Simulation summary

r²SCAN, intrinsic part, bands filled at 300 K gives hexagonal Ni2SbAs (space group No. 187) an intrinsic spin Hall conductivity calculated with r²SCAN of 1 ħ/e S/cm. r²SCAN, intrinsic part, bands filled at 300 K gives Pb4Bi3 (space group I-43d) an intrinsic spin Hall conductivity calculated with r²SCAN of 987 ħ/e S/cm and a collinear spin Hall conductivity from r2SCAN with spins parallel to the spin current of 0 ħ/e S/cm. r²SCAN, intrinsic part, bands filled at 300 K gives NaAg2Tl (space group Pmma) an intrinsic spin Hall conductivity calculated with r²SCAN of 262 ħ/e S/cm and a collinear spin Hall conductivity from r2SCAN with spins parallel to the spin current of 288 ħ/e S/cm. r²SCAN, intrinsic part, bands filled at 300 K gives BiTa2O6 (space group P4/mmm) an intrinsic spin Hall conductivity calculated with r²SCAN of 67 ħ/e S/cm and a collinear spin Hall conductivity from r2SCAN with spins parallel to the spin current of 13 ħ/e S/cm. r²SCAN, intrinsic part, bands filled at 300 K gives cubic LaPt3Se4 (space group No. 223) an intrinsic spin Hall conductivity calculated with r²SCAN of -37 ħ/e S/cm and a collinear spin Hall conductivity from r2SCAN with spins parallel to the spin current of 0 ħ/e S/cm. r²SCAN, intrinsic part, bands filled at 300 K gives tetragonal ScGeTe (space group No. 129) an intrinsic spin Hall conductivity calculated with r²SCAN of 106 ħ/e S/cm and a collinear spin Hall conductivity from r2SCAN with spins parallel to the spin current of 259 ħ/e S/cm. r²SCAN, intrinsic part, bands filled at 300 K gives monoclinic Ta4O (space group No. 13) an intrinsic spin Hall conductivity calculated with r²SCAN of -651 ħ/e S/cm and a collinear spin Hall conductivity from r2SCAN with spins parallel to the spin current of 249 ħ/e S/cm. r²SCAN, intrinsic part, bands filled at 300 K predicts that hexagonal PtAg (space group No. 187) has an intrinsic spin Hall conductivity calculated with r²SCAN of 1063 ħ/e S/cm and a collinear spin Hall conductivity from r2SCAN with spins parallel to the spin current of 45 ħ/e S/cm. r²SCAN, intrinsic part, bands filled at 300 K gives hexagonal NaW3Te3 (space group No. 176) an intrinsic spin Hall conductivity calculated with r²SCAN of -5 ħ/e S/cm and a collinear spin Hall conductivity from r2SCAN with spins parallel to the spin current of 17 ħ/e S/cm. r²SCAN, intrinsic part, bands filled at 300 K gives hexagonal Pt2Au (space group No. 194) an intrinsic spin Hall conductivity calculated with r²SCAN of 1667 ħ/e S/cm and a collinear spin Hall conductivity from r2SCAN with spins parallel to the spin current of 232 ħ/e S/cm. r²SCAN, intrinsic part, bands filled at 300 K gives MgIrAs (space group C2/m) an intrinsic spin Hall conductivity calculated with r²SCAN of 284 ħ/e S/cm and a collinear spin Hall conductivity from r2SCAN with spins parallel to the spin current of 144 ħ/e S/cm. r²SCAN, intrinsic part, bands filled at 300 K predicts that tetragonal Li4PbBi3 (space group No. 139) has an intrinsic spin Hall conductivity calculated with r²SCAN of 305 ħ/e S/cm and a collinear spin Hall conductivity from r2SCAN with spins parallel to the spin current of 144 ħ/e S/cm. r²SCAN, intrinsic part, bands filled at 300 K gives hexagonal BaAg3Au2 (space group No. 191) an intrinsic spin Hall conductivity calculated with r²SCAN of 553 ħ/e S/cm. r²SCAN, intrinsic part, bands filled at 300 K predicts that KPtBi (space group P213) has an intrinsic spin Hall conductivity calculated with r²SCAN of 278 ħ/e S/cm and a collinear spin Hall conductivity from r2SCAN with spins parallel to the spin current of 32 ħ/e S/cm. r²SCAN, intrinsic part, bands filled at 300 K gives cubic Ti2WOs (space group No. 225) an intrinsic spin Hall conductivity calculated with r²SCAN of -87 ħ/e S/cm and a collinear spin Hall conductivity from r2SCAN with spins parallel to the spin current of 0 ħ/e S/cm. r²SCAN, intrinsic part, bands filled at 300 K gives Pt3AuInBi2Te (space group P3m1) an intrinsic spin Hall conductivity calculated with r²SCAN of 240 ħ/e S/cm and a collinear spin Hall conductivity from r2SCAN with spins parallel to the spin current of 459 ħ/e S/cm. r²SCAN, intrinsic part, bands filled at 300 K predicts that tetragonal Hf5N4 (space group No. 87) has an intrinsic spin Hall conductivity calculated with r²SCAN of -518 ħ/e S/cm and a collinear spin Hall conductivity from r2SCAN with spins parallel to the spin current of 219 ħ/e S/cm. r²SCAN, intrinsic part, bands filled at 300 K gives PtHg (space group P4/mmm) an intrinsic spin Hall conductivity calculated with r²SCAN of 580 ħ/e S/cm. r²SCAN, intrinsic part, bands filled at 300 K predicts that CaBi2 (space group Cmmm) has an intrinsic spin Hall conductivity calculated with r²SCAN of 394 ħ/e S/cm and a collinear spin Hall conductivity from r2SCAN with spins parallel to the spin current of 244 ħ/e S/cm. r²SCAN, intrinsic part, bands filled at 300 K predicts that HfTa9Nb2C6 (space group P31m) has an intrinsic spin Hall conductivity calculated with r²SCAN of -1178 ħ/e S/cm. r²SCAN, intrinsic part, bands filled at 300 K predicts that trigonal Ta9IrSb2 (space group No. 147) has an intrinsic spin Hall conductivity calculated with r²SCAN of -1296 ħ/e S/cm and a collinear spin Hall conductivity from r2SCAN with spins parallel to the spin current of 90 ħ/e S/cm. r²SCAN, intrinsic part, bands filled at 300 K gives Ta4MoReN4 (space group Cmmm) an intrinsic spin Hall conductivity calculated with r²SCAN of -146 ħ/e S/cm and a collinear spin Hall conductivity from r2SCAN with spins parallel to the spin current of 175 ħ/e S/cm. r²SCAN, intrinsic part, bands filled at 300 K predicts that orthorhombic W2Ir3B5 (space group No. 44) has an intrinsic spin Hall conductivity calculated with r²SCAN of -367 ħ/e S/cm and a collinear spin Hall conductivity from r2SCAN with spins parallel to the spin current of 259 ħ/e S/cm. r²SCAN, intrinsic part, bands filled at 300 K predicts that Ta4WGa3C (space group P6322) has an intrinsic spin Hall conductivity calculated with r²SCAN of -1317 ħ/e S/cm and a collinear spin Hall conductivity from r2SCAN with spins parallel to the spin current of 185 ħ/e S/cm.